DFT results

1. Si-Si bond breaking by H2O with the aid of F⁻(aq) for silicon modeled as a Si(SiH$_{3}$)(OH)$_{2}$-SiH$_{3}$ cluster, microsolvated by 3 extra waters, 1 mol/L etchant, associative route: DLPNO-CCSD(T)/CBS//B3LYP-D4 plus ωB97M-V/SMD solvation (remark: this method missed its lab check) Gibbs free energy change from the separated reactants to the product complex at 25 °C -94.5 kJ mol⁻¹
2. aqueous Si-N bond scission in SiF$_{3}$-NH$_{2}$ (a cluster representing silicon nitride) by HF in the presence of H$_{3}$O⁺, 3 extra explicit H2O, [preassociated etchant] = 1 M, associative mechanism: ωB97M-V/SMD//B3LYP-D4 (remark: this method missed its lab check) Gibbs free energy change from the separated reactants to the product complex at 25 °C -105.3 kJ mol⁻¹